Simulation summary

PBEsol on r²SCAN+rVV10 geometries gives a free-standing (100) slab of tetragonal (P42/nmc) ZrO2 with 8 cation layers (indexed on a 3.6 × 3.6 × 5.2 Å cell, 2×1 cell, bare) (remark: not checked against measurements; it may have no barrier to the lower form; only metastable) a surface energy (mean of both faces) of 1.58 J/m², an energy relative to the bulk monoclinic (P21/c) phase of 540.6 meV per cation and a magnitude of the difference between its faces' vacuum levels of 1.27 eV.

r²SCAN on r²SCAN+rVV10 geometries gives a nonpolar o-phase (Pbcn) Hf0.5Zr0.5O2 (111) film with 5 layers of metal ions and vacuum on both sides (indexed on a 4.9 × 5.7 × 5.2 Å cell, Hf and Zr in alternate planes, with 1 HF taken up on each face per 48 Å² cell) (remark: not checked against measurements; it may have no barrier to the lower form; only metastable) a surface energy (mean of both faces, relative to the crystal and free HF at 0 K) of 0.57 J/m² and an energy relative to the bulk monoclinic (P21/c) phase and free HF at 0 K of 279.3 meV per cation.